{"formula": "asymmetric (2 -3 5)/(-1 0 -1) boundary between MnP-type NiSi grains misoriented by 104° with oxygen in interstitial boundary sites", "case": "site ranked 80 of 156 from the most stable by a learned potential, 0.79 solute atoms per nm²", "xc": "r2SCAN", "remark": "not checked against measurements; may depend on the cell's size", "energy change on segregation from the most stable site in bulk NiSi (negative for binding) [eV]": -0.34}